First-principles data

[LDA on r2SCAN+rVV10 geometries] freestanding HfO2 membrane with (001) faces and 6 cation layers, derived from the polar oIII polymorph (Pca2_1), polarization axis c, 1×2 in-plane supercell with 2 H⁺ bound to the negatively poled face and 2 OH⁻ to the positively poled face, 1 Zr replacing Hf per 52 Å² in the latter's outermost cation layer (remark: not checked against measurements): solution energy (taking up monoclinic ZrO2 and giving off monoclinic HfO2) = -0.090 eV per Zr